Formula & Space group & Case & Theory & Remark & Result \\
\hline
antipolar orthorhombic (Pbca) ZrO2 with Sc on 6.25% of the cation sites and V on 6.25% of the cation sites & - & stress-free, one quasi-random Zr28Sc2V2O64 cell & r²SCAN+rVV10 & - & mean Sc charge state from Bader partitioning, positive for electron loss 2.13 e; mean Zr charge state from Bader partitioning, positive for electron loss 2.69 e; mean V charge state from Bader partitioning, positive for electron loss 2.35 e; mean O charge state from Bader partitioning, positive for electron loss -1.31 e \\
surface dissociation step C$_{2}$H$_{2}$(ad) → 2 CH(ad) on rhodium(100) & - & - & r²SCAN+rVV10//rev-vdW-DF2 & not checked against measurements & reaction energy with each species adsorbed separately -0.67 eV \\
bare Ir(111) & - & Ti atom (in C4H12N2Ti; bonded to 2 N, and to 3 Ir of the surface) of the adsorbed product of the step Ti(NMe2)3* → Ti(NMe2)2* + NMe2* (earlier: Ti(NMe2)4 dissociates at its bond to NMe2), coverage 0.98 per nm² & r²SCAN on r²SCAN+rVV10 geometries & the product may have lower forms & ground-state partial charge on Ti from Bader analysis 1.71 e; Ti Bader charge (core-hole state, incl. hole charge) 1.35 e; screening electrons gained by the adsorbate with the core hole (Bader count, which overstates charge transfer) 1.20 \\
β-gallia & - & substitutional Na on the Ga site, on the Ga site with 6 O neighbours at a mean 2.00 Å, net spin 2 μB at charge +2 and 1 μB at charge +1 & hybrid DFT (HSE06) & - & ΔQ (+2/+1) 2.43 amu^½ Å; maximum ionic displacement between the +2 and +1 charge states 0.24 Å \\
cleavage of the Al–P bond by aqueous OH⁻ in the AlCl2(H2O)-PH2 cluster model of AlP & - & 3 further explicit waters, etchant at 1 mol/L, hydrolysis & LC-ωPBE-D3(BJ)/SMD//B3LYP-D4 & this method missed its lab check; a lower path may exist; the metal has fewer neighbors than in many solids, so may react far more easily than its film; the metal may hold too few waters; ωB97M-V's barriers on metals are below measured ones & activation free energy at 25 °C (largest rise from the reactants or any earlier minimum) 54.9 kJ/mol; log10 of the pseudo-first-order Eyring rate constant per bond in s⁻¹ at 25 °C and 1 mol/L etchant 3.2 \\
ferroelectric orthorhombic hafnium dioxide & - & Ti–Si complex (Ti$_{\mathrm{Hf}}$–Si$_{\mathrm{Hf}}$), charge +1, spin 1/2, about C1 symmetry, nucleus: O with 1 Si at 1.86 Å and 2 Hf at 2.08 to 2.21 Å, 2.27 Å from the atom with the most spin & hybrid DFT (HSE06) & a lower, rearranged state exists; the electron may be partly the host's own & smallest-magnitude principal value of the ¹⁷O hyperfine tensor -5.90 MHz; oxygen-17 hyperfine interaction tensor eigenvalue with the middle absolute value -6.49 MHz; oxygen-17 hyperfine interaction tensor eigenvalue farthest from zero -114 MHz; core-polarization contribution to the ¹⁷O isotropic hyperfine coupling constant 30.5 MHz \\
clean InN(0001)-(2×2) with In adatoms & - & reaction B(C2H5)3(g) → B(C2H5)2* + C2H5* (dissociative adsorption; B(C2H5)2 goes to the In adatom and C2H5 to the In rest atom) at an adatom and the nearest rest atom (bare In and bare In), 1.30 nm² cell & HSE06-D3(BJ)//r²SCAN+rVV10 & r2SCAN+rVV10 missed its lab check on barriers; the path was followed in a higher electronic state & apparent activation energy (TS relative to the separated reactants) 0.18 eV; barrier for the reverse reaction 0.35 eV \\
α-Ga2O3 (R-3c) with H on 2.08% of the O sites (1.3×10²¹ cm⁻³) & - & periodic array of neutral dopants, at the undoped r2SCAN lattice, no spin-orbit coupling & DFT (r2SCAN) & not checked against measurements & n/N$_{D}$ 1 \\
Zn$_{0.67}$Mg$_{0.33}$O (wurtzite), In content 4.17% of cation sites, compensating cation vacancies 2.08% of cation sites & - & stress-free, one quasi-random Zn29Mg16In2O48 cell, single domain & r²SCAN+rVV10 & this method missed its lab check & d$_{31}$ -9.5 pm/V; d$_{15}$ -10.3 pm/V \\
a single In adatom on Au(111) & - & - & DFT (PBEsol) & the same calculation in r2SCAN+rVV10 missed its lab check on barriers & hopping barrier along the easiest diffusion direction 0.068 eV; E$_{a}$ for exchange with a surface atom 0.797 eV \\
(101) face of alpha-cristobalite SiO$_{2}$ carrying 4.9 hydroxyls per square nanometre as single silanols & - & Si atom (in C6H18ClSb2Si2; bonded to 3 C and Sb; one of 2 alike) of the adsorbed product of the step O-SbCl2* + Sb(SiMe3)3 → O-SbCl(Sb(SiMe3)2)* + SiMe3Cl (earlier: SbCl3 binds at O-H and loses Cl as HCl), coverage 0.61 per nm² & r²SCAN ΔSCF on r²SCAN+rVV10 geometries & not checked against measurements; the product may have lower forms & initial-state part of the Si 2p3/2 shift (relative to Si bonded to 3 C and Sb in gaseous Sb(SiMe3)3) 0.62 eV \\
N on O's site near the interface of amorphous HfO2 on amorphous In3GaZn2O8 & - & 0.5 Å into the amorphous In3GaZn2O8 from interface 1, at a site bonded to 1 Ga + 1 Hf + 1 Zn & TASK & one site in one model; one charge is only metastable; the glass itself may hold the carrier; the same calculation in HSE06 missed its lab check & E(+1/0) − E$_{V}$, with E$_{V}$ of amorphous In$_{3}$GaZn$_{2}$O$_{8}$ -0.02 eV \\
amorphous Ga-Zn oxide (Ga:Zn = 1:5) & - & Zn atom (bonded to 4 O; 2.93 Å from the defect) at interstitial H (charge -1; as a hydroxyl; nearest metals Zn at 2.5 Å, Zn at 2.5 Å, Zn at 2.8 Å, Zn at 2.9 Å and Ga at 3.0 Å) & DFT (r2SCAN) & not checked against measurements; a learned potential made the glass; metals trap two of the electrons, and in HSE06 such forms are almost never as stable as charge +1; includes a lasting rearrangement of the glass; without the cell's charged background, about 0.2 eV higher per unit of positive charge; with the core hole its sign may differ & initial-state Zn 1s core-level binding energy shift relative to the Zn average in the defect-free film 0.09 eV; ΔE$_{B}$(Zn 1s, initial state) with respect to the same site in the defect-free cell 0.21 eV \\
cassiterite (tin(IV) oxide) & - & vacancy–Ta complex (V$_{\mathrm{Sn}}$–Ta$_{\mathrm{Sn}}$), charge -2, spin 1/2, about C1 symmetry, nucleus: Sn with 6 O at 2.05 to 2.08 Å, 3.98 Å from the atom with the most spin & DD-PBE0 on HSE06 geometries & the isotropic part lacks core polarization & isotropic ¹¹⁹Sn hyperfine coupling constant A$_{iso}$ 21.6 MHz; anisotropic ¹¹⁹Sn hyperfine coupling constant b (A∥ = a + 2b) -0.28 MHz \\
Ti/C co-doped AlN (2.08% Ti on metal sites, 2.08% C on anion sites) constrained to the flat-layered hexagonal geometry & - & stress-free, one quasi-random Al47TiCN47 cell & HSE06 on r²SCAN+rVV10 geometries & this method missed its lab check & calculated band gap (counting any defect levels) 3.68 eV \\
zinc-blende Si$_{0.5}$Ge$_{0.5}$ & No. 216 & F–B complex (F$_{\mathrm{i}}$–B$_{\mathrm{Si}}$), an ordered alloy, charge -1, spin 1/2, about C3v symmetry, nucleus: B with 1 F at 1.43 Å and 3 Ge at 2.14 Å, part of the defect, 3.63 Å from the atom with the most spin & PBEsol on HSE06 geometries & this charge is never the stable one; probably depends on the cell's size & isotropic component of the boron-11 hyperfine interaction 2.48 MHz; dipolar hyperfine coupling T of ¹¹B (A∥ = a$_{iso}$ + 2T) 0.68 MHz; boron-11 quadrupole coupling constant (QCC) 0.94 MHz; spin-up minus spin-down electron count in the atom's Voronoi cell 0.007 electrons \\
ZrBr$_{4}$ at Al-terminated ZrAl$_{3}$(110) (D0₂₃ phase) & - & - & rev-vdW-DF2 & this method missed its lab check on binding energies & ΔG$_{ads}$ (harmonic approximation, 200 °C, 10 Pa) -1.12 eV; ΔG$_{ads}$ (harmonic approximation, 300 °C, 10 Pa) -0.85 eV; ΔG$_{ads}$ (harmonic approximation, 400 °C, 10 Pa) -0.57 eV \\
adsorbed SiHCl$_{3}$ → adsorbed SiCl$_{3}$ + adsorbed H on Ni/Si-terminated NiSi(111) bearing 1.9 acac ligands per nm² & - & 1.54 nm² cell, acac: acetylacetonate & harmonic transition-state theory on RPBE//rev-vdW-DF2 & may be too fast, as any rise to the separated fragments isn't counted; the reactant is unbound in this method, so this means little & log10(k$_{f}$/s⁻¹) at 200 °C 2.4; log10(k$_{f}$/s⁻¹) at 300 °C 4.0; log10(k$_{f}$/s⁻¹) at 400 °C 5.2 \\
Cd-substituted wurtzite ZnO (8.33% cation-site substitution) & - & (0001) film at -2% biaxial strain, one quasi-random Zn44Cd4O48 cell, uniform polarization reversal through the layered hexagonal structure & r²SCAN+rVV10 & - & transition-state volume per cation 23.64 Å3; lattice parameter ratio c/a of the transition-state structure 1.679; calculated band gap (at the transition state) 1.04 eV \\
hexagonal tantalum diboride (TaB$_{2}$) & No. 191 & substitutional Fe on the Ta site & PBEsol on r²SCAN geometries & - & Fe site moment, m(Fe) 0 μ_B \\
amorphous GaZnO_x (Ga/Zn = 5/1) & - & Ga atom (neighbours O at 1.84, 1.86, 1.87 and 1.94 Å; nearest metal Ga at 2.97 Å; 2.35 Å from the defect) at interstitial H (charge +1; as a hydroxyl; nearest metals Ga at 2.3 Å, Ga at 2.8 Å, Ga at 2.9 Å, Zn at 2.9 Å and Ga at 3.1 Å) & r²SCAN ΔSCF & not checked against measurements; a learned potential made the glass; without the cell's charged background, about 0.2 eV higher per unit of positive charge & ΔBE(Ga 2p) relative to the Ga mean in the defect-free film 0.45 eV \\
amorphous oxide with a metal composition of In:Ga:Zn = 4:1:1 & - & In atom (bonded to 6 O at 2.10 to 2.58 Å), defect-free, quenched sample 6 & LAK on r²SCAN geometries & such values missed their lab check, which had only other elements; a learned potential made the glass & ¹¹⁵In C_Q 256 MHz \\
amorphous oxide with a metal composition of In:Ga:Zn = 2:1:1 & - & Zn atom (bonded to 4 O; 3.11 Å from the defect) at an O vacancy holding one H (charge -1; as H on metal; the missing O was bonded to 3 In and 1 Zn; nearest metals In at 1.8 Å, In at 2.1 Å, Zn at 2.2 Å, In at 2.3 Å and Ga at 3.2 Å) & DFT (r2SCAN) & such values missed their lab check; a learned potential made the glass; it may ionize in a larger cell; metals trap two of the electrons, and in HSE06 such forms are almost never as stable as charge +1 & ⁶⁷Zn NQCC (C_Q) -13.4 MHz; quadrupole asymmetry parameter η 0.77 \\
wurtzite GaN & P63mc & W on Ga's site, charge +1, 2 unpaired electrons & DFT (r2SCAN) & - & off-centre shift of tungsten relative to the lattice site 0.09 Å \\
gas-phase reaction WF6 + Si(OH)(OSiH3)3 → W(OH)F5 + SiF(OSiH3)3 & - & second reactant: a molecular model of a lone silanol; surface modeled: silica & ωB97M-V//ωB97X-D3(BJ) & not checked against measurements & enthalpy change from reactants to products at 298 K -21.4 kJ/mol; ΔG$_{r}$ at 1 bar and 100 °C -28.5 kJ/mol; ΔG$_{r}$ at 1 bar and 200 °C -30.3 kJ/mol; ΔG$_{r}$ at 1 bar and 300 °C -32.2 kJ/mol; ΔG$_{r}$ at 1 bar and 400 °C -34.0 kJ/mol \\
HfZrO4 & Pc & N on O's site next to Y on Zr's site, polar orthorhombic phase, Hf and Zr in alternate (001) planes, charge +3, spin 1/2, on the O site with 1 Hf and 2 Zr at a mean 2.11 Å, about C1 symmetry, nucleus: O with 1 N at 1.33 Å, 2 Hf at 2.24 to 2.25 Å and 1 Zr at 2.69 Å, 1.33 Å from the atom with the most spin & PBEsol on HSE06 geometries & - & isotropic hyperfine interaction with the oxygen-17 nucleus -10.4 MHz; uniaxial hyperfine constant b of the oxygen-17 nucleus (A∥ = a + 2b) -36.6 MHz; ¹⁷O NQCC -10.8 MHz; spin-up minus spin-down electron count in the atom's Voronoi cell 0.210 electrons \\
clean Ge(001)-2×1 & - & reaction AsH3(g) → AsH2* + H* (dissociative adsorption; AsH2 goes to the Ge atom and H to the P atom) at the two atoms of one dimer (bare Ge and bare P), 2.56 nm² cell & transition-state theory on HSE06-D3(BJ)//r²SCAN+rVV10 & r2SCAN+rVV10 missed its lab check on barriers; its electronic state is in doubt & common logarithm of the barrier-crossing frequency per free site, in s⁻¹, from the gas at 1 Torr and 300 °C 2.8; common logarithm of the barrier-crossing frequency per free site, in s⁻¹, from the gas at 1 Torr and 400 °C 2.8; common logarithm of the barrier-crossing frequency per free site, in s⁻¹, from the gas at 1 Torr and 500 °C 2.8 \\
gaseous LaI3 & - & name: lanthanum triiodide & binary-encounter-Bethe (BEB) theory on G0W0 levels//ωB97X-D3(BJ) & not checked against measurements & total electron-impact ionization cross section at the peak 22.6 Å²; electron energy at the peak of the ionisation cross section 52 eV \\
2H-WSe$_{2}$ (P63/mmc) substitutionally doped with bromine to 6.7×10²⁰ cm⁻³ (2.08% of the selenium sites) & - & bulk layered crystal, periodic array of neutral dopants, at the undoped r2SCAN+rVV10 lattice, no spin-orbit coupling & HSE06 on r²SCAN+rVV10 geometries & not checked against measurements & calculated undoped band-gap energy E$_{g0}$ 1.497 eV \\
ZB gallium monoarsenide & - & vacancy–B complex (V$_{\mathrm{Ga}}$–B$_{\mathrm{Ga}}$), charge -1, spin 1, about Cs symmetry, nucleus: As with 3 Ga at 2.44 to 2.46 Å, 3.78 Å from the atom with the most spin, mean of 2 alike & hybrid DFT (HSE06) & - & spin-up minus spin-down electron count in the atom's Voronoi cell 0.369 electrons; local s-channel spin population (PAW-sphere projection) 0.023 electrons; l = 1 component of the spin population in the atom's PAW sphere 0.186 electrons \\
α-Ga$_{2}$O$_{3}$ (R-3c) doped with Si on 6.25% of the Ga sites (2.6×10²¹ cm⁻³) & - & periodic array of neutral dopants, at the undoped r2SCAN lattice, no spin-orbit coupling & TASK on r²SCAN geometries & the same calculation in HSE06 missed its lab check & calculated band gap change of the undoped host at the same electron concentration in a jellium background -0.072 eV; optical effective mass m*$_{opt}$ of the dopant-free host with as many extra electrons and a uniform neutralizing background 0.537 m0; unscreened plasma energy E$_{p}$ of the undoped host with an equal conduction-electron density on a uniform positive background 2.58 eV \\
cubic columbium (Nb) & No. 229 & diffusion of interstitial He, path: the lowest for long-range travel & DFT (PBEsol) & an unconfirmed saddle; this method missed its lab check & activation volume for migration (positive when the barrier increases with pressure) 0.4 Å3 \\